## Sn4Ge11Si (P3m1), neutral Ge vacancy (site 1 of 11), 48-atom cell, from the pure elements
PBEsol results
formation enthalpy: 2.30 eV

## hexagonal Mo₃WS₄Se₄ (P-6m2), neutral S-on-Se antisite defect (SSe) (next to 3 Mo), 36 atoms per supercell, pure elements as reference
SevenNet-0+D3(BJ) (machine-learned potential) results
formation enthalpy: -0.49 eV

## orthorhombic CrSi₂ (Fddd), neutral Cr-on-Si antisite defect (CrSi), 36-atom supercell, Si-rich conditions
r2SCAN results
remark: doubtful
formation enthalpy: 1.91 eV

## orthorhombic Mo₄TaN₅ (Amm2), neutral N-site vacancy (VN) (site 2 of 5), 50 atoms per supercell, pure elements as reference
PBEsol results
formation enthalpy: 0.49 eV

## InAl2NP2 (Imm2), neutral In vacancy, 30-atom cell, from the pure elements
r2SCAN results
formation enthalpy: 4.62 eV

## orthorhombic ZnMg₄Sr (Pmma), neutral Sr-on-Mg antisite defect (SrMg) (next to 8 Mg, 2 Sr and 2 Zn), 24 atoms per supercell, pure elements as reference
rev-vdW-DF2 results
remark: doubtful: it includes the strain energy of another functional's geometry
formation enthalpy: 0.55 eV

## trigonal Pt₂HfO₆ (P-31m), neutral Hf interstitial (Hfᵢ), 27 atoms per supercell, pure elements as reference
MACE-MPA-0+D3(BJ) (machine-learned potential) results
formation enthalpy: -4.54 eV

## monoclinic Zr₆C₃N₂ (C2/m), neutral C-site vacancy (VC) (site 1 of 2), 33 atoms per supercell, pure elements as reference
HSE06 results
remark: doubtful: it includes the strain energy of another functional's geometry
formation enthalpy: 2.89 eV

## ZrPd14Bi (P4/mmm), neutral Pd vacancy (site 3 of 5), 32-atom cell, from the pure elements
PBEsol results
formation enthalpy: 1.80 eV

## tetragonal LuSi₂NbO₈ (I-4), neutral Si-site vacancy (VSi) (site 1 of 2), 60 atoms per supercell, pure elements as reference
WC results
remark: doubtful: it includes the strain energy of another functional's geometry
formation enthalpy: 12.52 eV

## rhombohedral NiLa₂Ba₂Te₂O₁₂ (R-3), neutral Ba-site vacancy (VBa), 38 atoms per supercell, pure elements as reference
r2SCAN results
formation enthalpy: 10.10 eV

## monoclinic YK₂SbTe₄ (P2/m), neutral Y-site vacancy (VY), 32 atoms per supercell, pure elements as reference
BLYP results
remark: doubtful: it includes the strain energy of another functional's geometry
formation enthalpy: 6.75 eV

## orthorhombic Ga₃Sr₄Ge (Pmm2), neutral Ga-on-Ge antisite defect (GaGe), 32 atoms per supercell, pure elements as reference
PBEsol results
formation enthalpy: 0.61 eV

## tetragonal GaCu₂AuS₄ (I-42m), neutral S-on-Au antisite defect (SAu), 32 atoms per supercell, pure elements as reference
HSE06 results
remark: doubtful: it includes the strain energy of another functional's geometry
formation enthalpy: 1.04 eV

## monoclinic InBi₂Se₄Cl (C2/m), neutral Bi-site vacancy (VBi), 24 atoms per supercell, pure elements as reference
MACE-MPA-0 (machine-learned potential) results
formation enthalpy: 2.52 eV

## Ba2Ga3Al (Fmmm), neutral Ba interstitial, 24-atom cell, from the pure elements
HSE06 results
remark: doubtful: it includes the strain energy of another functional's geometry
formation enthalpy: 1.82 eV

## tetragonal MnW₃V₄ (P4/mmm), neutral W-site vacancy (v(W)) (8-fold site), 32 atoms per supercell, pure elements as reference
PET-OMat-S (machine-learned potential) results
formation enthalpy: 3.27 eV

## orthorhombic PtHfGe (Pnma), neutral H interstitial (Hᵢ), 24 atoms per supercell, pure elements as reference
HSE06 results
remark: doubtful: it includes the strain energy of another functional's geometry
formation enthalpy: 0.60 eV

## Cd6HgS3Te4 (R3m), neutral S-on-Te antisite (site 3 of 4), 42-atom cell, from the pure elements
PBEsol results
formation enthalpy: -0.48 eV

## Y6TaNbO14 (C2/m), neutral O vacancy (site 4 of 5), 44-atom cell, from the pure elements
r2SCAN results
formation enthalpy: 7.13 eV

## Ba2SrAg6 (P-31m), neutral H interstitial, 27-atom cell, from the pure elements
r2SCAN+D3(BJ)-ATM+SOC results
remark: doubtful: it includes the strain energy of another functional's geometry
formation enthalpy: -0.08 eV

## tetragonal AlZnTi₂ (P4/mmm), neutral Al-site vacancy (VAl), 32 atoms per supercell, pure elements as reference
r2SCAN+D3(BJ) results
formation enthalpy: 3.31 eV

## tetragonal Ag₄Sr (I4/mmm), neutral Ag-site vacancy (VAg) (5-fold site), 25-atom supercell, Ag-rich conditions
MS1 results
remark: doubtful: it includes the strain energy of another functional's geometry
formation enthalpy: 0.58 eV

## Zr3Au2Al (I41/amd), neutral Zr-on-Al antisite, 48-atom cell, from the pure elements
HSE06 results
remark: doubtful: it includes the strain energy of another functional's geometry
formation enthalpy: 1.68 eV

## orthorhombic Ni₄Sc₃Ge₂Si₂ (Immm), neutral Ge-on-Si antisite defect (GeSi), 33 atoms per supercell, pure elements as reference
r2SCAN results
formation enthalpy: 0.48 eV

## trigonal In₃Pd₂Ca₃Ge (P31m), neutral In-site vacancy (VIn), 27 atoms per supercell, pure elements as reference
HSE06 results
remark: doubtful: it includes the strain energy of another functional's geometry
formation enthalpy: 1.32 eV

## GaBAs2 (P3m1), neutral B-on-As antisite (site 2 of 6), 48-atom cell, from the pure elements
BEEF-vdW results
formation enthalpy: 2.42 eV

## tetragonal Zn₄LaMg₈ (I4/mmm), neutral Zn-on-La antisite defect (ZnLa), 52 atoms per supercell, pure elements as reference
HSE06 results
remark: doubtful: it includes the strain energy of another functional's geometry
formation enthalpy: 2.82 eV

## YSc5N6 (P4/mmm), neutral Sc vacancy (site 2 of 3), 48-atom cell, from the pure elements
AM05 results
remark: doubtful: it includes the strain energy of another functional's geometry
formation enthalpy: 9.38 eV

## MoNiCu (P-6m2), neutral Mo-on-Ni antisite, 36-atom cell, from the pure elements
PBEsol results
remark: doubtful
formation enthalpy: 1.89 eV

## tetragonal ZnPt₂ScSr (I-4m2), neutral O interstitial (Oᵢ), 25 atoms per supercell, pure elements as reference
optB88-vdW results
remark: doubtful: it includes the strain energy of another functional's geometry
formation enthalpy: -3.44 eV

## monoclinic ordered InAs₀.₂Sb₀.₈ (Cm), neutral In-site vacancy (VIn) (site 2 of 5), 30 atoms per supercell, pure elements as reference
r2SCAN+D3(BJ)-ATM+SOC results
remark: doubtful: it includes the strain energy of another functional's geometry
formation enthalpy: 2.83 eV